First-principles data

Q: What does GGA-PBEsol give for Mn at the Rh(111)/TiN(111) coincidence interface with N-terminated TiN (one solute atom per 1.00 nm², matched at 16:13 surface cells, rotated by 13.9°, TiN strained by -0.4% and -0.4%) (remark: not checked against measurements; an idealized interface, with no sites tried inside the TiN)?
A: The solute binding energy at the most stable site relative to a substitutional site in bulk Rh, negative if bound is -0.53 eV.

Q: What does r2SCAN meta-GGA give for Zr-doped Rh Σ5 (310)[001] symmetric tilt grain boundary (fcc) (substituting for Rh 2.3 Å from the boundary plane, one solute atom per 0.91 nm²) (remark: this method missed its lab check)?
A: The segregation energy relative to a substitutional site in bulk Rh (negative = favorable segregation) is -0.32 eV.

Task: estimate the r2SCAN+rVV10 result for Mo at the coincidence interface of Rh(111) with two sheets of graphene (one solute atom per 0.81 nm², matched at 13:16 surface cells, rotated by 13.9°, graphene strained by -1.6% and -1.6%) (remark: not checked against measurements; an idealized interface, with no sites tried inside the graphene).
Answer: solute binding energy at the most stable site relative to a substitutional site in bulk Rh, negative if bound -0.40 eV

Q: What does r2SCAN meta-GGA give for Nb at the coincidence interface of Rh(111) with β-Si3N4(0001) (substituting on the most open Rh site, one solute atom per 1.56 nm², matched at 25:3 surface cells, rotated by 30°, Si3N4 strained by 2% and 2%) (remark: not checked against measurements; an idealized interface, with no sites tried inside the Si3N4; the solute relaxes over 1 Å off that site)?
A: The segregation energy relative to a substitutional site in bulk Rh (negative = favorable segregation) is 0.09 eV.